Computed values

the 180° domain wall on (100) in polar orthorhombic (Pca21) ZrO2, with the tetragonal pattern kept and the polar layers in register by r²SCAN+rVV10 -> mean bond length of Zr (inside a domain) 2.160 Å, mean bond length of Zr (at the wall) 2.160 Å, mean bond length of Zr (at the moving wall's transition state) 2.161 Å